DFT-LDA run on Mg4ZnO5 in Immm, (010) surface, 4.2 Å film finished: ionization potential (IP) = 5.28 eV
DFT (PBE) run on AlCuCo (110) surface in F-43m, #216, t_film = 3.9 Å finished: work function Φ = 4.29 eV
PET-OMAD-S (machine-learned potential) run on fcc Ca in Fm-3m, (110) surface, 5.8 Å film finished: E_surf = 0.49 J/m2
HSE06@PBE run on SiGe3S8 in C2, neutral S vacancy (site 1 of 4), 24-atom cell finished: computed widest band gap in the vicinity of the Fermi level = 1.920 eV, computed electronic gap between occupied and empty levels = 1.920 eV
optB88-vdW run on BiScSn2Sb2Te8, free-standing 2D crystal finished: enthalpy of mixing from the two-dimensional end members SnBiSbTe4 and SnScSbTe4 of the same structure type = 3.018 meV/atom
MACE-MPA-0 (machine-learned potential) run on IrRuNa4O6 in C2, #5 finished: average volume per atom = 11.8 Å^3/atom
MACE-MPA-0 (machine-learned potential) run on CdInAlO4 in R3m, neutral Cd vacancy, 28-atom cell, from the pure elements finished: energy of formation = 3.95 eV
HSE06@PBE run on Bi3SbTe6 in Cm, #8, free-standing 2D crystal, 2-layer stack finished: computed band gap = 0.77 eV
DFT (PBEsol) run on PdTe2 in P-3m1, (10-10) surface, 14.0 Å film finished: work function Φ = 4.81 eV
r2SCAN meta-GGA run on InBP2 in P3m1, #156 finished: N(E) within ~0.2 eV of E_F = 0.046 states/eV per atom
DFT (PBE) run on MgZnSe2 in R-3m, Al substituting for Zn, 1 in 7 finished: a-axis length = 3.852 angstrom, c-axis lattice parameter = 18.89 angstrom, ⟨d_NN⟩ (dopant site, 6-fold coordination) = 2.626 angstrom, relative variation of the volume per atom = 0.250 %
WC run on WTaC2 in Pmm2, #25 finished: average volume per atom = 10.9 Å^3/atom